DFT results

1. amorphous gallium zinc oxide with an atomic Ga:Zn ratio of 5:1, O atom (bonded to 2 Ga and 1 Zn; 2.91 Å from the defect) at interstitial H (charge -1; as a hydroxyl; nearest metals Zn at 2.2 Å, Ga at 2.6 Å, Ga at 2.7 Å, Ga at 2.8 Å and Ga at 2.9 Å): DFT-r2SCAN (remark: not checked against measurements; a learned potential made the glass; metals trap two of the electrons; includes a lasting rearrangement of the glass; without the cell's charged background, about 0.2 eV higher per unit of positive charge; with the core hole its sign may differ) initial-state O 1s binding-energy shift (relative to its element's mean in the defect-free film) -0.10 eV, initial-state O 1s binding-energy shift (relative to the same atom without the defect) 0.03 eV
2. amorphous 1:1:4 indium-gallium-zinc oxide, O atom (bonded to 1 Ga and 2 Zn; to 1 Ga and 3 Zn without the defect; 2.70 Å from the defect) at an O vacancy holding one H (charge +1; as H on metal; the missing O was bonded to 2 Ga and 2 Zn; nearest metals Ga at 1.8 Å, Ga at 1.9 Å, Zn at 2.5 Å, Zn at 2.7 Å and Zn at 3.3 Å): DFT-r2SCAN (remark: not checked against measurements; a learned potential made the glass; includes a lasting rearrangement of the glass; without the cell's charged background, about 0.2 eV higher per unit of positive charge; with the core hole its sign may differ) initial-state O 1s binding-energy shift (relative to its element's mean in the defect-free film) -0.04 eV, initial-state O 1s binding-energy shift (relative to the same atom without the defect) -0.02 eV
3. amorphous indium zinc oxide with an atomic In:Zn ratio of 1:1, O atom (bonded to 1 In and 3 Zn; 3.52 Å from the defect) at interstitial H (charge -1; as a hydroxyl; nearest metals Zn at 2.5 Å, Zn at 2.7 Å, In at 2.8 Å, In at 2.8 Å and In at 3.0 Å): DFT-r2SCAN (remark: not checked against measurements; a learned potential made the glass; it may ionize in a larger cell; metals trap two of the electrons, and in HSE06 such forms are almost never as stable as charge +1; without the cell's charged background, about 0.2 eV higher per unit of positive charge; with the core hole its sign may differ) initial-state O 1s binding-energy shift (relative to its element's mean in the defect-free film) -0.25 eV, initial-state O 1s binding-energy shift (relative to the same atom without the defect) -0.53 eV
4. amorphous 3:1:1 indium-gallium-zinc oxide, O atom (bonded to 3 In; 3.81 Å from the defect) at an O vacancy holding one H (charge +1; as H on metal; the missing O was bonded to 4 In; nearest metals In at 2.1 Å, In at 2.2 Å, In at 2.6 Å, In at 2.6 Å and In at 3.7 Å): DFT-r2SCAN (remark: not checked against measurements; a learned potential made the glass; without the cell's charged background, about 0.2 eV higher per unit of positive charge; with the core hole its sign may differ) initial-state O 1s binding-energy shift (relative to its element's mean in the defect-free film) 0.04 eV, initial-state O 1s binding-energy shift (relative to the same atom without the defect) 0.10 eV